First-principles data

Holes in Rb2KHoF6 in Fm-3m was studied in hybrid DFT (HSE06) (remark: The holes are so heavy that they may hop rather than move in bands, which the calculation assumes), where its peak τ-scaled power factor σS²/τ at 300 K equals 41 ×10¹⁰ W/(m K² s), its peak τ-scaled power factor σS²/τ at 600 K equals 39 ×10¹⁰ W/(m K² s) and its peak τ-scaled power factor σS²/τ at 900 K equals 34 ×10¹⁰ W/(m K² s).